Simulation summary

triclinic CrMgO₈P₂Sr (space group P-1) by r2SCAN+U → mean spins with what they induce (Cr) 4 μB
tetragonal Br₂In₂O₅Sr₃ (space group I4/mmm) by r2SCAN+rVV10 → volume 18.1 Å³/atom
NiAs-type NiBi (space group P63/mmc) by r²SCAN → states at the Fermi level 0.63 per eV per atom
monoclinic LiO₈ (space group P2/m) by r2SCAN+rVV10 → mean Bader charge (Li) 0.91 e, mean Bader charge (O) -0.11 e
monoclinic Fe₃Te₃Tl (space group P2₁/m) by r²SCAN → states at the Fermi level 0.67 per eV per atom
tetragonal In₃SbSe₂ (space group I4/mmm) by r2SCAN+rVV10 → interband ε2 (3 eV) 17, interband ε2 (5 eV) 7.2
monoclinic AgO₃Te (space group P2₁/c) by r²SCAN → volume 15.1 Å³/atom
rhombohedral HfNb₃O₆ (space group R-3) by r²SCAN → shear modulus 69.5 GPa, Young's modulus 181 GPa, Poisson ratio 0.30, density 6.58 g/cm³, hydrostatic bulk modulus 152 GPa, universal anisotropy index 0.81